Computed values

With DFT-PBE, we obtain for the (11-20) Cs2TiCl3Br3 surface (R3m) (14.8 Å film) a CBM depth below vacuum of 4.73 eV. With DFT-PBEsol, we obtain for SnPbAl4O8 (Pm) a PbAl2O4–SnAl2O4 mixing energy (Ama2 endmembers as reference) of -1.532 meV/atom. Calculations on a sheet of AlCl3 (C2/m) (1 layer) with PBE+D3(BJ) yield an IP of 7.90 eV. With DFT-PBEsol, we obtain for YNbO4 (yttrium niobate) (P2/c) an a of 5.090 Å, a lattice parameter b of 5.396 Å, a c of 5.283 Å and an angle between the a and c axes of the conventional cell of 96.10 degrees. Calculations on the (111) surface of Rb2PtI6 (Fm-3m) (12.9 Å film) with DFT (LDA) (remark: doubtful: it includes the strain energy of another functional's geometry) yield a surface energy per unit area of 0.13 J/m². With DFT-PBEsol, we obtain for the (11-20) ordered ZnS0.5Te0.5 surface (P3m1) (8.1 Å film) a surface energy per unit area of 0.22 J/m². Calculations on substitutional Cl on the Se site in ZrSe2 (zirconium diselenide) (P-3m1) (under +0.75% of biaxial strain in the (0001) plane, 1 in 18) with PBE+D3(BJ) yield an a of 3.768 Å, a c of 6.033 Å, a mean distance between the dopant and its 3 nearest neighbours of 2.723 Å and a volumetric strain based on volume per atom of 0.176 %. With r2SCAN+D3(BJ)-ATM, we obtain for the (001) MnP-type palladium monogermanide surface (9.3 Å film) an electron work function of 4.64 eV.